DFT results

formula  space group  system  functional  remark  work function [eV]
silicon sesquitelluride (Si<sub>2</sub>Te<sub>3</sub>)  -  2D sheet  DFT-HSE06  -  4.9
orthorhombic platinum nickel germanide (Pt<sub>5</sub>NiGe<sub>4</sub>)  Amm2  (0 1 0) surface, 5.2 Å film  DFT-HSE06  -  5.1
Mg2LaZn2  I4/mmm  (100) surface, 6.5 Å film  DFT (LDA)  -  3.5
PdPb<sub>2</sub> intermetallic  -  film, in (100) orientation,, about 14 Å thick  TM  -  3.8
rhombohedral scandium vanadium oxide (ScVO<sub>3</sub>)  R-3  (0001) surface, 9.3 Å film  DFT-PBEsol  -  4.8
tetragonal TaPt<sub>8</sub> intermetallic  I4/mmm  (1 1 0) surface, 5.9 Å film  BEEF-vdW  -  5.6
hexagonal scandium indium nitride (Sc<sub>2</sub>InN)  P6<sub>3</sub>/mmc  (10-10) surface, 8.4 Å film  DFT-PBEsol  -  3.5
Zn2InAl2  I4/mmm  (100) surface, 4.0 Å film  DFT-r2SCAN  doubtful  4.1
Fe<sub>3</sub>Pt<sub>2</sub> intermetallic  -  film, in (001) orientation,, about 9 Å thick ({100} on the underlying cubic axes), with Mn for the outermost Fe  DFT-PBEsol  -  4.2
La<sub>8</sub>Zn intermetallic  -  film, in (110) orientation,, about 8 Å thick ({100} on the underlying cubic axes)  DFT-r2SCAN  -  2.9
rhombohedral Sc<sub>4</sub>RhPd<sub>2</sub>Ag intermetallic  R-3m  (10-10) surface, 6.7 Å film  DFT-r2SCAN  -  3.4
Hf3Au2CuAl3  P-62m  (10-10) surface, 17.5 Å film  r2SCAN+SOC  -  4.1
Co<sub>4</sub>Ni intermetallic  -  film, in (110) orientation,, about 8 Å thick ({210} on the underlying cubic axes)  DFT-r2SCAN  -  4.3
ScHf2NiCu2Al3  Amm2  (010) surface, 5.6 Å film  DFT-HSE06  -  3.4
tetragonal Ta<sub>2</sub>Ru<sub>3</sub>Al intermetallic  P4/mmm  (1 0 1) surface, 11.8 Å film  AM05  -  3.3
YTiNbIr2  I-4m2  (100) surface, 4.3 Å film  DFT-r2SCAN  -  3.9
hexagonal Co<sub>3</sub>Ni<sub>3</sub>Cu intermetallic  P6<sub>3</sub>/m  (0001) surface, 10.0 Å film  r2SCAN+rVV10  -  5.0
orthorhombic magnesium nickel hydride (MgNi<sub>2</sub>H<sub>3</sub>)  Cmce  (1 1 0) surface, 9.9 Å film  EV93  -  3.5
cubic PtPS(0 0 1) slab  P2<sub>1</sub>3  8.7 Å film  r2SCAN+D3(BJ)  -  5.4
tetragonal W<sub>3</sub>Cr<sub>2</sub> intermetallic  P4/mmm  (1 1 0) surface, 8.6 Å film  DFT-PBEsol  -  4.9
monoclinic CuIn<sub>3</sub> intermetallic  P2<sub>1</sub>/m  (1 1 0) surface, 7.1 Å film  DFT (LDA)  -  4.2
tetragonal Mn<sub>2</sub>Fe<sub>5</sub>Co intermetallic  I4mm  (1 0 0) surface, 9.8 Å film  DFT-HSE06  doubtful  4.7
RuTlOCl<sub>4</sub>  -  tellurium incorporated on the chlorine sublattice in a sheet, 1 in 16  DFT-r2SCAN  doubtful  6.6
tetragonal Mg<sub>5</sub>PdCu<sub>4</sub> intermetallic  P4/mmm  (1 1 0) surface, 8.8 Å film  SOGGA  -  3.8
BaCu<sub>2</sub>Al intermetallic  -  film, in (10-10) orientation,, about 7 Å thick (on the ordered crystal's own axes)  DFT-r2SCAN  -  2.9
rhombohedral Pd<sub>7</sub>Ag<sub>6</sub> intermetallic  R-3m  (10-11) surface, 13.3 Å film  DFT-PBEsol  -  4.7
tetragonal yttrium copper arsenide (YCu<sub>4</sub>As<sub>2</sub>)  P4<sub>2</sub>/mnm  (0 0 1) surface, 9.7 Å film  DFT-r2SCAN  -  4.0
tetragonal Y<sub>5</sub>Ir<sub>4</sub>In intermetallic  P4/mmm  (1 1 0) surface, 7.1 Å film  N12  -  3.2
Ti<sub>5</sub>Ru<sub>3</sub> intermetallic  -  film, in (110) orientation,, about 9 Å thick, with Ni for the outermost Ru  DFT-PBEsol  -  4.0
tetragonal ZrTa<sub>5</sub>Nb<sub>4</sub> intermetallic  P4/mmm  (1 1 0) surface, 9.3 Å film  DFT-HSE06  -  4.7
tetragonal YSc<sub>2</sub>Pd<sub>3</sub> intermetallic  P4/mmm  (1 1 0) surface, 4.7 Å film  DFT-PBEsol  -  3.3
Ta3Ge2  P4/mbm  (100) surface, 3.4 Å film  DFT-r2SCAN  -  4.4